Compound	System	Theory	Remark	Core-level C 1s binding energy (from the vacuum level of the adsorbate-free surface, calibrated to one measured line) [eV]
hydroxylated α-Al2O3(0001), with 15.3 bridging OH per nm²	C atom (in C6H16HfN2; bonded to 3 H and N; one of 2 alike) of the adsorbed product of the step O-H* + O-Hf(NEtMe)3* → (O)2Hf(NEtMe)2* + HNEtMe (earlier: Hf(NEtMe)4 binds at O-H and loses NEtMe as HNEtMe), coverage 0.73 per nm²	PBEsol ΔSCF on r²SCAN+rVV10 geometries	its lab check passed, but had no case like this; the product may have lower forms	289.62